Calculated properties

With DFT-PBEsol, we obtain for the (001) monoclinic Ge5Si surface (#11) (9.7 Å film, hydrogen-capped) an EA of 3.83 eV.
Calculations on a freestanding sheet of monoclinic PbGeI4 (#12) (3 layers) with DFT (r2SCAN) yield an EA of 3.78 eV.
Calculations on the (11-20) trigonal SrCa2N2 surface (#164) (11.8 Å film) with DFT (LDA) yield an EA of 2.35 eV.
With DFT (LDA), we obtain for a freestanding sheet of monoclinic WMoS2Te2 (#6) (2 layers) (remark: doubtful) an EA of 5.24 eV.
Calculations on a freestanding sheet of GeBiSbTe4 with DFT (LDA) yield an EA of 4.47 eV.
Calculations on the (100) tetragonal ZnIn2GeN4 surface (#121) (7.1 Å film) with HISS yield an EA of 6.14 eV.
Calculations on the (110) tetragonal MgHgSe2 surface (#122) (4.2 Å film) with DFT-PBEsol yield an EA of 3.89 eV.
Calculations on the (11-20) trigonal MgBe2P2 surface (#164) (7.3 Å film) with WC yield an EA of 3.62 eV.
Calculations on a freestanding sheet of monoclinic Mo2Se3Te (#10) (1 layer) with EV93 (remark: doubtful) yield an EA of 3.54 eV.
Calculations on a sheet of SbInSeTe2 (R3m) (1 layer) with PBE0@PBE (remark: doubtful) yield an EA of 3.80 eV.
Calculations on the (001) cotunnite PbCl2 surface (14.9 Å film) with DFT (LDA) yield an EA of 4.32 eV.
Calculations on a freestanding sheet of rhombohedral CaPS3 (#148) (1 layer) with HISS yield an EA of 3.51 eV.